Compound & System & Theory & Remark & Mg_Cu–V_Cu pair migration barrier along [-101] [eV] & Mg_Cu–V_Cu pair migration barrier along [1-21] [eV] \\
\hline
magnesium diffusion along the coincidence-site-lattice interface between copper (111) and titanium-terminated TiN(111) & surface cell ratio 4:3, misorientation 30°, ε1 = -2.4% and ε2 = -2.4% in TiN & GGA-PBEsol & the same calculation in r2SCAN missed its lab check; an idealized interface & 0.75 & 0.75 \\